Calculations on the gas-phase reaction Pb(NH2)2 → Pb(NH2) + NH2 with PBE0-D3(BJ) yield a Pb-N distance to the leaving ligand in the reactant of 2.120 Å, a total Wiberg-Mayer bond order to the leaving ligand of 1.02, a relaxed force constant of the bond that breaks of 211 N/m, a Bader charge on the leaving ligand in the reactant of -0.53 e and an electronic dissociation energy to unrelaxed fragments of 288 kJ/mol.